DFT results

1. RbHS (0 1 0) (No. 11), thickness t = 20.2 Å: PBEsol CBM depth below vacuum 1.8 eV
2. Pd2Hf2Te7Cl (No. 12), small pair separation: r2SCAN+rVV10+SOC electronic density of states near the Fermi level (within about 0.4 eV) 0.397 states/eV per atom
3. Si3GeSn2 (P3m1), As substituting for Sn (site 1 of 4), 1 in 12: r2SCAN a 4.097 Å, c-axis lattice parameter 20.53 Å, mean dopant-site bond length (CN = 4) 2.594 Å, volumetric strain based on volume per atom -0.778 %
4. ZnCd2SeTe2 (No. 119), neutral tellurium on the selenium site, 30-atom supercell, referenced to the pure elements: r2SCAN E_form 0.4 eV
5. SnPt5Sb (No. 123), neutral antimony vacancy defect, 28-atom simulation cell: r2SCAN (remark: doubtful: the average over energy may be far from the value at the Fermi level itself, and can even change the other way) electronic density of states near the Fermi level (within about 0.4 eV) 0.362 states/eV per atom
6. GaCdAgTe3 (No. 9): PBEsol mean atomic volume 31 Å^3/atom
7. Ga3InN2As2 (0 1 0) (No. 8), thickness t = 5.4 Å: LDA CBM depth below vacuum 4.8 eV
8. NiIr3 (1 0 0) (No. 139), thickness t = 7.5 Å: HSE06 vacuum work function 5.5 eV
9. BiPd2Te3 (No. 164), molybdenum on the bismuth site, 1 out of 6: LDA electronic density of states near the Fermi level (within about 0.4 eV) 0.561 states/eV per atom
10. Zn4Cu2La (No. 139): TM electronic density of states near the Fermi level (within about 0.4 eV) 0.313 states/eV per atom
11. Nb2CuSi2 (Immm), (100) surface, 12.8 Å film: PBEsol electronic density of states near the Fermi level (within about 0.2 eV) 0.501 states/eV per atom
12. AlP (0 0 1) (No. 136), thickness t = 3.9 Å: PBEsol+D3(BJ) CBM depth below vacuum 3.9 eV
13. MnCa2I6, neutral iodine vacancy defect in a sheet, 36-atom simulation cell: HSE06 calculated largest energy gap near the Fermi level 3.426 eV, net spin magnetic moment per cell 19 μB, largest local spin magnetic moment μ_spin 4.529 μB
14. Ni7B3 (No. 186): HSEsol electronic density of states near the Fermi level (within about 0.4 eV) 0.329 states/eV per atom
15. In2CuCo (No. 191), neutral copper on the indium site (next to 6 Co), 36-atom supercell, referenced to the pure elements: PBEsol E_form 1.5 eV
16. Nb2Cu3Al (P63/mmc): PBEsol magnetization M 0.1 μ_B/atom
17. SnLaO, (100)-oriented slab, ~10 Å thick, indexed on the ordered crystal's axes, outermost La replaced by Gd: HSE06 magnetization M 0.9 μ_B/atom
18. Ta2LiNaS4 (No. 164), neutral lithium vacancy defect, 72-atom simulation cell: LDA calculated largest energy gap near the Fermi level 0.565 eV, calculated gap between the highest occupied and lowest unoccupied levels 0.000 eV
19. Mo4Sc3 (No. 139): r2SCAN electronic density of states near the Fermi level (within about 0.2 eV) 0.909 states/eV per atom
20. open-framework Si (Si24), substitutional silver impurity (site 1 of 3), 4.17% Ag substitution: r2SCAN a 3.818 Å, cell length b 10.67 Å, c-axis lattice parameter 12.85 Å, mean dopant-site bond length (CN = 4) 2.488 Å, volumetric strain based on volume per atom 0.726 %
21. ScAuZn (P-62m): HSE06 mean atomic volume 18 Å^3/atom
22. CuY4SeS2 (No. 10), tantalum on the yttrium site (next to 2 Cu, 3 S and 1 Se), 1 out of 16: BEEF-vdW (remark: doubtful: it includes the strain energy of another functional's geometry) ΔE_sub 3.1 eV
23. ZrNb2MoN4 (P3m1), (11-20) surface, 7.5 Å film: HSE06 electronic density of states near the Fermi level (within about 0.2 eV) 0.260 states/eV per atom
24. Ag6La2Ca (10-10) (No. 191), thickness t = 21.4 Å: vdW-DF-cx (remark: doubtful: it includes the strain energy of another functional's geometry) γ_surf 1.3 J m⁻²